[r²SCAN] V13Cr3 in Amm2, No. 38: mean net atomic charge of V from Bader analysis = 0.11 e, mean net atomic charge of Cr from Bader analysis = -0.48 e